Computed values

At the r2SCAN level, Cs2PbZn2S4 (C2/m, no. 12) shows a mean electron effective mass of 0.50 electron masses.

According to PET-MAD-S 1.6 (machine-learned potential), CuCdAs (P63mc, no. 186) (lattice fixed to that of CuZnAs) (remark: without LO-TO splitting) has a highest zone-center phonon frequency of 255 cm⁻¹.

At the PBEsol level, AuAsTe4 (C2/m, no. 12) (at a pressure of 6 GPa) shows a density of states within about 0.2 eV of the Fermi level of 0.432 states/eV per atom.

According to r2SCAN+SOC, Mo3Rh2Pt (P4/mmm, no. 123) has a formation energy of -0.22 eV per atom.

At the HSE06+D3(BJ) level, ZrPt2S2Se4 (P3m1, no. 156) (sheared by +3% between the [11-20] and [1-100] axes) shows a density of states within about 0.2 eV of the Fermi level of 0.101 states/eV per atom, an energy relative to the unstrained cell of 3.658 meV/atom and a shear stress of 1.979 GPa.

At the optB88-vdW level, LaAgCdAs2 (P3m1) shows a mean electron effective mass of 0.06 electron masses.

According to rMS-RPBEl, K2GeH6 (P-3m1, no. 164) (lattice fixed to that of K2SiH6) has a theoretical smallest direct gap of 1.548 eV.

At the HSE12 level, MnIn (P6/mmm, no. 191) shows a volume of 23.2 Å³ per atom.

According to PBEsol, InGaPAs (R3m, no. 160) ((0001) biaxial strain, ε = -4.5%) has an energy relative to the unstrained cell of 46.53 meV/atom and a mean in-plane stress, positive in tension of -7.334 GPa.

At the HSE06 level, SrNi (P63/mmc, no. 194) (lattice fixed to that of BaNi) shows a largest spin moment on one atom of 0.951 μB.

According to AM05, Au2AsPSe8 (C2, no. 5) has a formation energy of 0.08 eV per atom.

According to vdW-DF-C09, Pb4SSeTe2 (Pmm2, no. 25) (remark: doubtful) has a mean electron effective mass of 0.15 electron masses.

At the PET-OMat-S (machine-learned potential) level, BeO2 (Pa-3) shows a lowest optical phonon at the zone centre (negative if imaginary) of 333.8 cm⁻¹, a mean lattice thermal conductivity at 300 K of 12.29 W/(m K) and a mean lattice thermal conductivity at 300 K with a single isotope of each element of 12.29 W/(m K).

At the HSE06 level, Ba4PCl5 (Immm, no. 71) shows a mean electron effective mass of 0.52 electron masses.

According to PBEsol, ZnCd3O4 (P-43m, no. 215) has a formation energy of -1.12 eV per atom.

At the PBE0+SOC level, Hg4Mg3Se2Te5 (R3m, no. 160) shows a volume of 32.5 Å³ per atom.